DFT results

2,2,6,6-tetramethyl-3,5-heptanedione (enol) adsorbed on Si(100)-(2×1), with one Cl on each dimer atom, molecular adsorption, coverage 0.42 nm⁻² by r2SCAN+rVV10 -> shortest nonbonded distance from adsorbate H to surface Cl 2.77 Å